Experimentally, ZnV2O6 (C2) has a density of 4350 kg/m³, or 4.35 g/cm³.
Task: estimate the r2SCAN+U+rVV10 result for ZnV2O6 [C2/c].
Answer: density 3.69 g/cm3 and decomposition energy ΔEd (compound minus competing phases) 19 meV/atom

Task: estimate the r2SCAN+U result for VP₂O₇ [No. 14].
Answer: density 2.55 g/cm3 and decomposition energy ΔEd (compound minus competing phases) 8 meV/atom

Task: estimate the r2SCAN meta-GGA result for Zr₅Si₂C₂N₆ [No. 166].
Answer: density 5.95 g/cm3, decomposition energy ΔEd (compound minus competing phases) 103 meV/atom, cohesive energy per atom 6.86 eV per atom and DOS at the Fermi level 0.10 per eV per atom

Q: What does DFT-LDA give for Ti₄AlB₅ [No. 63]?
A: The density is 4.58 g/cm3, the decomposition energy ΔEd (compound minus competing phases) is 22 meV/atom and the DOS at the Fermi level is 0.32 per eV per atom.

Q: What does r2SCAN meta-GGA give for Fe₂ReIn [No. 63]?
A: The density is 10.65 g/cm3, the decomposition energy ΔEd (compound minus competing phases) is 45 meV/atom, the cohesive energy per atom is 4.77 eV per atom and the DOS at the Fermi level is 0.56 per eV per atom.

Q: What does GGA-PBEsol give for Hf6Zr8Pd7 [I4/mmm]?
A: The density is 10.51 g/cm3, the decomposition energy ΔEd (compound minus competing phases) is 35 meV/atom and the DOS at the Fermi level is 0.67 per eV per atom.

Q: What does r2SCAN meta-GGA give for BaSrZr₈Tc₆Bi₂ [No. 51]?
A: The density is 7.84 g/cm3, the decomposition energy ΔEd (compound minus competing phases) is 4 meV/atom, the cohesive energy per atom is 5.62 eV per atom and the DOS at the Fermi level is 0.60 per eV per atom.

Q: What does r2SCAN+rVV10 give for In32GeBi30Te [P4mm]?
A: The density is 8.67 g/cm3, the decomposition energy ΔEd (compound minus competing phases) is 26 meV/atom, the cohesive energy per atom is 2.64 eV per atom and the DOS at the Fermi level is 0.23 per eV per atom.

Task: estimate the r2SCAN meta-GGA result for Hf₃Cd₄B₄ [No. 164].
Answer: density 10.30 g/cm3, cohesive energy per atom 4.97 eV per atom and DOS at the Fermi level 0.252 per eV per atom

Task: estimate the r2SCAN meta-GGA result for Ni3Cu [Pm-3m].
Answer: density 9.30 g/cm3, decomposition energy ΔEd (compound minus competing phases) 54 meV/atom, cohesive energy per atom 4.41 eV per atom and DOS at the Fermi level 0.83 per eV per atom

Q: What does r2SCAN meta-GGA give for TiGe3O6 [R3]?
A: The density is 4.21 g/cm3, the decomposition energy ΔEd (compound minus competing phases) is 118 meV/atom and the cohesive energy per atom is 5.31 eV per atom.

Q: What does r2SCAN meta-GGA give for Li8Hf3TiN8 [P-1]?
A: The density is 6.45 g/cm3, the decomposition energy ΔEd (compound minus competing phases) is 13 meV/atom and the cohesive energy per atom is 5.05 eV per atom.

Task: estimate the r2SCAN+rVV10 result for K3LiMgAlSbAs2 [Ibam].
Answer: density 3.09 g/cm3, decomposition energy ΔEd (compound minus competing phases) 26 meV/atom and cohesive energy per atom 2.85 eV per atom

Task: estimate the r2SCAN+rVV10 result for KS6 [C2].
Answer: density 2.00 g/cm3 and cohesive energy per atom 3.10 eV per atom

Task: estimate the GGA-PBEsol result for CsV₁₄S₄ [No. 123].
Answer: density 5.45 g/cm3, decomposition energy ΔEd (compound minus competing phases) 77 meV/atom and DOS at the Fermi level 1.03 per eV per atom

Q: What does r2SCAN+rVV10 give for Ir₃OsSb₃Te₂S₃ [No. 4]?
A: The density is 10.52 g/cm3, the decomposition energy ΔEd (compound minus competing phases) is 85 meV/atom and the cohesive energy per atom is 4.90 eV per atom.

Q: What does r2SCAN meta-GGA give for Sm₃Ru₂Ge₄ [No. 12]?
A: The density is 8.45 g/cm3, the decomposition energy ΔEd (compound minus competing phases) is 19 meV/atom and the DOS at the Fermi level is 0.43 per eV per atom.

Task: estimate the r2SCAN+rVV10 result for ZnBe3Se4 [Pm].
Answer: density 4.61 g/cm3, decomposition energy ΔEd (compound minus competing phases) 29 meV/atom and cohesive energy per atom 3.90 eV per atom

Task: estimate the r2SCAN meta-GGA result for MoNi [No. 11].
Answer: density 9.97 g/cm3, decomposition energy ΔEd (compound minus competing phases) 40 meV/atom, cohesive energy per atom 5.12 eV per atom and DOS at the Fermi level 0.89 per eV per atom

Q: What does r2SCAN+rVV10 give for Cs₇InAs₈S₁₆ [No. 1]?
A: The density is 3.74 g/cm3, the decomposition energy ΔEd (compound minus competing phases) is 48 meV/atom and the cohesive energy per atom is 3.30 eV per atom.

Task: estimate the GGA-PBEsol result for Sc₆B₈NF [No. 156].
Answer: density 3.82 g/cm3, decomposition energy ΔEd (compound minus competing phases) 27 meV/atom and DOS at the Fermi level 0.27 per eV per atom

Task: estimate the r2SCAN+rVV10 result for ZnSbO₃F [No. 8].
Answer: density 6.24 g/cm3, decomposition energy ΔEd (compound minus competing phases) 15 meV/atom and cohesive energy per atom 4.21 eV per atom

Task: estimate the r2SCAN meta-GGA result for Ag₃TaO₄ [No. 91].
Answer: density 8.39 g/cm3 and cohesive energy per atom 4.89 eV per atom

Q: What does r2SCAN meta-GGA give for ZrRe₄N₈ [No. 194]?
A: The density is 10.52 g/cm3, the cohesive energy per atom is 6.15 eV per atom and the DOS at the Fermi level is 0.011 per eV per atom.

Q: What does r2SCAN meta-GGA give for Ti₂ZnO [No. 194]?
A: The density is 5.72 g/cm3, the cohesive energy per atom is 4.84 eV per atom and the DOS at the Fermi level is 0.386 per eV per atom.

Task: estimate the r2SCAN+rVV10 result for SnGeF₄ [No. 39].
Answer: density 4.60 g/cm3, decomposition energy ΔEd (compound minus competing phases) 31 meV/atom and cohesive energy per atom 4.18 eV per atom

Q: What does r2SCAN meta-GGA give for NbRu [P4/mmm]?
A: The density is 10.21 g/cm3, the decomposition energy ΔEd (compound minus competing phases) is 81 meV/atom, the cohesive energy per atom is 6.57 eV per atom and the DOS at the Fermi level is 1.12 per eV per atom.

Q: What does r2SCANh give for NaY11Zr3TcO24 [P1]?
A: The density is 5.03 g/cm3 and the decomposition energy ΔEd (compound minus competing phases) is 101 meV/atom.

Q: What does r2SCAN meta-GGA give for BaOs₂B₂ [No. 70]?
A: The density is 11.09 g/cm3, the cohesive energy per atom is 6.26 eV per atom and the DOS at the Fermi level is 0.517 per eV per atom.

Q: What does r2SCAN meta-GGA give for dinickel germanide [No. 15]?
A: The density is 8.73 g/cm3, the decomposition energy ΔEd (compound minus competing phases) is 25 meV/atom, the cohesive energy per atom is 4.63 eV per atom and the DOS at the Fermi level is 0.29 per eV per atom.

In experiments on Al2O3 (phase not stated), the density is 3.96 g/cm³ (whiskers).
Q: What does HSE06 hybrid DFT give for Al2O3 [Imma]?
A: The density is 3.66 g/cm3 and the decomposition energy ΔEd (compound minus competing phases) is 38 meV/atom.

Q: What does LAK give for Ba20Ca20Mg18Al3P39 [Cm]?
A: The density is 3.27 g/cm3 and the decomposition energy ΔEd (compound minus competing phases) is 29 meV/atom.